At the LAK level, Cl_O in the TiN(001)/a-Ta2O5/TiN(001) stack with 5.2 excess O per nm² (2.2 Å from the outermost electrode layer at interface 1, site with 1 Ta + 1 Ti nearest neighbours, areal density 8.6×10¹³ cm⁻²) (remark: one site in one model) shows a defect-to-electrode electron transfer (Bader charge analysis) of 0.39 and a Bader effective charge of the Cl atom (negative = electrons gained) of -0.65 e. At the HSE06 level, interstitial O in a stack of amorphous HfO2 and amorphous SiO2 between TiN(001) electrodes with 1.7 more O per nm² (9.4 Å from the electrode's outer plane at interface 1 (with the amorphous HfO2) and 2.8 Å from the boundary between the oxides, in the amorphous HfO2, 8.6×10¹³ per cm²) (remark: one site in one model; includes another atom's leaving its site) shows a defect-to-electrode electron transfer (Bader charge analysis) of -0.96, a shortest bond length of the O atom, to Hf of 2.060 Å and a Bader effective charge of the O atom (negative = electrons gained) of -1.39 e.